OH-terminated 4H-SiC(0001) (one OH per surface Si atom), band of the bend of OH bonded to Si (mixed with the Si-O stretch of OH bonded to Si; the 4th highest in wavenumber of 4 such; one mode per cell) at the reacting site after the step O-H* + Hf(NMe2)4 → O-Hf(NMe2)3* + HNMe2, supercell cross-section 1.0 nm² by rev-vdW-DF2 (remark: an idealized termination; the product may have lower forms) → harmonic normal-mode frequency 904 cm-1